Within LAK on r2SCAN geometries, a Zn atom (bonded to 3 O and 1 H; to 4 O without the defect; 1.71 Å from the defect) at an O vacancy holding one H (charge +1; as H on metal; the missing O was bonded to 2 In and 2 Zn; nearest metals Zn at 1.8 Å, Zn at 1.8 Å, In at 2.6 Å, In at 2.7 Å and Ga at 2.8 Å) in amorphous phase of InGaZnO$_4$ (270 K/ps quench) (remark: such values missed their lab check; a learned potential made the glass) is found to have a quadrupole coupling C_Q of ⁶⁷Zn of 36.2 MHz.